Within HSE06 on r²SCAN geometries, an In atom (neighbours O at 2.06, 2.13, 2.14, 2.14 and 2.31 Å; nearest metal Zn at 2.96 Å; 2.16 Å from the defect) at an O vacancy (charge +1; the missing O was bonded to 3 In; nearest metals In at 2.1 Å, In at 2.2 Å, In at 2.3 Å, Zn at 2.9 Å and Ga at 3.4 Å) in a-InGaZnO4 (cooling rate 3 K/ps) (remark: a learned potential made the glass; this form is never the stable one in HSE06) is found to have a s-projected atomic spin population (PAW sphere) of 0.027 electrons, a p contribution to the atom's net spin in its projector augmented-wave (PAW) sphere of 0.023 electrons and a d-orbital spin population in the atom's PAW sphere of 0.010 electrons.
An In atom (neighbours O at 2.09, 2.24, 2.26, 2.31 and 2.36 Å; nearest metal In at 3.26 Å; 2.0 Å from the defect) with the most spin in its sphere at an O vacancy (charge +1; the missing O was bonded to 2 In and 2 Zn; nearest metals In at 2.0 Å, Zn at 2.0 Å, In at 2.5 Å, Zn at 2.7 Å and Zn at 3.1 Å) in a-InGaZnO (In:Ga:Zn = 5:1:6) was studied in r²SCAN (remark: a learned potential made the glass; it may ionize in a larger cell; this form is never the stable one in HSE06), where its s-projected atomic spin population (PAW sphere) equals 0.095 electrons, its p contribution to the atom's net spin in its projector augmented-wave (PAW) sphere equals 0.043 electrons and its d-orbital spin population in the atom's PAW sphere equals 0.003 electrons.
Within LAK on r²SCAN geometries, a Zn atom (neighbours O at 1.89, 1.93 and 1.94 Å; nearest metal Zn at 2.92 Å; 1.82 Å from the defect) at an O vacancy (charge +1; the missing O was bonded to 1 In, 1 Ga and 2 Zn; nearest metals Zn at 1.8 Å, In at 2.0 Å, Zn at 2.3 Å, Ga at 2.5 Å and Zn at 3.2 Å) in a-InGaZnO (In:Ga:Zn = 1:1:2) (remark: a learned potential made the glass; it may ionize in a larger cell; this form is never the stable one in HSE06) is found to have a s-projected atomic spin population (PAW sphere) of 0.033 electrons, a p contribution to the atom's net spin in its projector augmented-wave (PAW) sphere of 0.034 electrons and a d-orbital spin population in the atom's PAW sphere of 0.010 electrons.
An In atom (neighbours O at 2.14, 2.15, 2.18 and 2.21 Å; nearest metal In at 3.09 Å; 1.96 Å from the defect) with the most spin in its sphere at an O vacancy (charge +1; the missing O was bonded to 2 In and 1 Zn; nearest metals In at 2.0 Å, Zn at 2.1 Å, In at 2.2 Å, Ga at 3.5 Å and In at 3.5 Å) in amorphous In-Ga-Zn oxide (In:Ga:Zn = 4:2:3) was studied in r²SCAN (remark: a learned potential made the glass; it may ionize in a larger cell; this form is never the stable one in HSE06), where its s-projected atomic spin population (PAW sphere) equals 0.102 electrons, its p contribution to the atom's net spin in its projector augmented-wave (PAW) sphere equals 0.047 electrons and its d-orbital spin population in the atom's PAW sphere equals 0.006 electrons.